| crystal | space group | case | theory | remark | result |
|---|---|---|---|---|---|
| post-perovskite CaPtO3 | - | - | r²SCAN | - | density 8.23 g/cm³; energy above competing phases -16 meV/atom; cohesive energy 5.05 eV/atom |
| Er4Zr3O12 | P-1, triclinic | (111) facet | r²SCAN | 4f levels left out | ionization energy 6.41 eV |
| Sc4O | P2/m, monoclinic | (100) facet | r²SCAN | - | work function 3.86 eV |
| TiNbSbO6 | Pna21, orthorhombic | - | r²SCAN | - | energy of formation -2.58 eV/atom |